Compound, Case, Method, Remark, Result
the reactant complex of the gas-phase abstraction ZnCl2 + CH3 → ZnCl + CH3Cl, doublet, ωB97M-V//ωB97X-D3(BJ), not checked against measurements, 298 K enthalpy referenced to the isolated reactants -26.1 kJ mol⁻¹
gas-phase dissociative ionization e⁻ + Ni(CO)2(NCMe) → Ni(CO)2 + MeCN⁺ + 2 e⁻, NCMe: acetonitrile, ωB97M-V//ωB97X-D3(BJ), not checked against measurements, 0 K thermochemical threshold energy 12.76 eV